First-principles data

Formula; Symmetry; Case; Theory; Electronic density of states near the Fermi level (within about 0.2 eV) [states/eV per atom]
La2Sb; Pnma; (001) surface plane, t_film = 21.0 Å; WC; 1.192